Computed values

| crystal | space group | method | directional harmonic mean hole mass ⟨1/m_h*⟩⁻¹ [mₑ] | Voigt–Reuss–Hill shear modulus [GPa] | Hill-averaged Young's modulus [GPa] | elastic stiffness coefficient c11 [GPa] | elastic stiffness coefficient c12 [GPa] |
|---|---|---|---|---|---|---|---|
| GaAl2P2As | I-4m2 | DFT-PBEsol | 0.257 | 45.40 | 114.8 | 150.8 | 31.90 |